ZnHgSeTe (space group R3m, no. 160), fixed CdHgSeTe cell by DFT (PBE) → lowest optical-branch frequency at the BZ center (negative for an imaginary mode) 32.94 cm⁻¹
cesium hexabromopalladate (space group Fm-3m, no. 225), fixed Cs2PdI6 cell by DFT (PBEsol) → lowest optical-branch frequency at the BZ center (negative for an imaginary mode) 22.61 cm⁻¹
CsCl-type PdLi, +2% (001) biaxial strain, out-of-plane dimension fixed by DFT (r2SCAN) → lowest optical-branch frequency at the BZ center (negative for an imaginary mode) 355.6 cm⁻¹
CdBeV4O8 (space group F-43m, no. 216) by SevenNet-l3i5 (machine-learned potential) → lowest optical-branch frequency at the BZ center (negative for an imaginary mode) -390.9 cm⁻¹
HfTaC2 (space group P4/mmm, no. 123) by DFT (PBEsol) → lowest optical-branch frequency at the BZ center (negative for an imaginary mode) 162.3 cm⁻¹
CaCdBr4 (space group C2/m, no. 12) by PBEsol+D3 → lowest optical-branch frequency at the BZ center (negative for an imaginary mode) 45.69 cm⁻¹
Ba2LaSbO6 (space group R-3, no. 148), +2% isotropic strain within the (0001) plane by DFT (PBE) → lowest optical-branch frequency at the BZ center (negative for an imaginary mode) 66.22 cm⁻¹
NaMgGa2Ge2 (space group P3m1, no. 156) by PET-OMat-S (machine-learned potential) → lowest optical-branch frequency at the BZ center (negative for an imaginary mode) 84.10 cm⁻¹